Calculated properties

r²SCAN predicts that orthorhombic Zr2Al3 (space group Fdd2) (spin-orbit: if heavy) has a lowest principal resistivity ρ_min at room temperature (phonon scattering only) of 24.21 micro-ohm cm, a resistivity anisotropy ρ_max/ρ_min of 2.40, a ρph(77 K) from Ziman's formula (r2SCAN, with any SOC correction) of 4.80 micro-ohm cm, a relative increase in electron-phonon resistivity with temperature at room temperature in r²SCAN (spin-orbit correction included, if any) of 0.378 % per K, a Drude relaxation time at room temperature (r2SCAN, with any spin-orbit correction) of 13.5 fs and a plasma energy ħω_p calculated with r2SCAN, including any SOC shift of 3.18 eV.
r²SCAN predicts that TaRhSn (space group F-43m) (temperature: 600, carriers: holes, doping: 19) has a best-to-worst-axis S²σ ratio at 600 K from AMSET, at the hole concentration that maximises the best-axis S²σ of 1.0, a ZT_max (p-type, T = 600 K, κph assumed) of 2.33, a DP constant for holes of 1.6 eV, a high-frequency dielectric constant ε∞ used in the AMSET calculation of 18.3, a static dielectric constant εs (AMSET input) of 26.7 and an effective polar phonon energy of 31 meV.
r2SCAN+rVV10 gives monoclinic Cu2TeS2 (space group C2/m) an atomic volume of 18 Å³ per atom.
HSE06 predicts that orthorhombic Mg2GaPN4 (space group Pmn21) has a calculated band gap of 4.1 eV.
r²SCAN gives monoclinic Tb2Fe17C2 (space group C2/m) (remark: 4f moments left out) a largest local moment of 2.96 μ_B, a net magnetization of 1.81 T, a magnitude of the spin polarization at the Fermi level of 17 % and an energy advantage of parallel spin alignment over the best alternative arrangement of 56 meV per magnetic atom.
r²SCAN predicts that orthorhombic K3Y(BO3)2 (space group Pnnm) has a ΔEf of -2.7 eV/atom.
r²SCAN gives Zr5AgPb3 (space group P63/mcm) an elastic shear modulus of 53 GPa and a Young's modulus of elasticity of 136 GPa.
r2SCAN+rVV10 gives Na2BaO2 (space group P-3m1) a magnetization M of 0.0 Bohr magnetons per atom.
r²SCAN predicts that Sc2GeSe (space group I41/amd) has an incompressibility of 82 GPa.
r²SCAN predicts that hexagonal Gd3WO6(BO3) (space group P63) has an incompressibility of 134 GPa.
r2SCAN+rVV10 predicts that orthorhombic Ba3InAs3 (space group Pnma) has a magnetization M of 0.0 Bohr magnetons per atom.
r2SCAN with independent particles and HSE06's gap, where absorption reaches 1 per μm predicts that monoclinic indium orthoniobate (space group P2/c) (gap: HSE06, wavelength: 589, thickness: 500) (remark: by direct transitions alone, 0.20 eV above the indirect gap) has a photon energy at α = 1 × 10⁴ cm⁻¹ of 5.07 eV.
anisotropic Eliashberg theory in r2SCAN gives hexagonal Ta2V3Si (space group P63/mmc) a Tc within anisotropic Migdal-Eliashberg theory at the r2SCAN level of 9.4 K.
Boltzmann equation in the hybrid HSE06, with Lu's mass set to 88.9 predicts that orthorhombic Lu2BeO4 (space group Pnma) (temperature: 300, mass of: Lu, mass: 88.9) has an orientationally averaged κph at room temperature from the BTE with HSE06 force constants and an artificial mass for one element of 3.02 W/m-K, a lattice thermal conductivity along the most conductive direction at room temperature from the Boltzmann transport equation (HSE06, atomic mass of one element changed) of 3.68 W/m-K, a lattice thermal conductivity along the least conductive direction at room temperature (BTE, HSE06, atomic mass of one element changed) of 2.58 W/m-K, a lattice thermal conductivity anisotropy ratio κ_max/κ_min at room temperature (BTE, HSE06, one element's mass changed) of 1.43, a mean lattice thermal conductivity κl at room temperature from HSE06 Boltzmann transport, with all elements monoisotopic and one assigned a different mass of 3.02 W/m-K and a mean frequency-normalised phonon broadening at room temperature from HSE06 Boltzmann transport with one element's atomic mass artificially changed of 7.13 %.
r2SCAN, from the Fermi surface predicts that Sr3Ag11 (space group Immm) has an average plasma frequency ωp of 4.84 eV.
r2SCAN+U predicts that orthorhombic BaCaV2O7 (space group Pnma) has a lattice thermal conductivity along the a axis at room temperature from the Boltzmann transport equation with r2SCAN+U of 0.71 W/m-K, a lattice contribution to the thermal conductivity along b at room temperature (Peierls–Boltzmann equation, r2SCAN with a Hubbard U correction) of 1.04 W/m-K, a r²SCAN+U Boltzmann transport lattice thermal conductivity κ_lat along [001] at room temperature of 0.83 W/m-K, a phonon thermal conductivity κph in the direction where it is highest, from the Boltzmann equation with r2SCAN+U at room temperature of 1.04 W/m-K, a r2SCAN+U BTE phonon MFP at 50% thermal conductivity accumulation at room temperature of 1.4 nm and a r2SCAN+U BTE mean phonon thermal conductivity at room temperature neglecting phonon-isotope scattering of 0.87 W/m-K.
r2SCAN+U+rVV10 gives monoclinic Gd2W4O15 (space group P21/c) a lowest optical phonon frequency of 36 cm^-1.
r2SCANh, of the electrons alone, at long wavelengths gives LaPaS4 (space group R-3m) a birefringence Δn of 0.091 and a n of 2.821.
r²SCAN gives CdZn3Se4 (space group P-43m) a ΔEf of -0.8 eV/atom.
r²SCAN predicts that rhombohedral Y3Zr5O3N4 (space group R3m) has a ΔEf of -2.2 eV/atom.
strained cells' stresses (r2SCAN+rVV10) gives Al4Bi3As (space group P-43m) an AMSET input longitudinal modulus of 91 GPa.
the Boltzmann equation for a metal (r2SCAN, scaled by Ziman's formula, with PBEsol's spin-orbit correction) gives orthorhombic CuSbTe (space group Pmn21) a ρph(77 K) from Ziman's formula (r2SCAN, with any SOC correction) of 7.94 micro-ohm cm.
r²SCAN gives RaNb2O6 (space group C2221) an atomic volume of 14 Å³ per atom.
r2SCAN+rVV10 predicts that a (0001)-oriented surface of hexagonal SrTl2 (space group P63/mmc) has a surface energy σ of 0.8 J/m².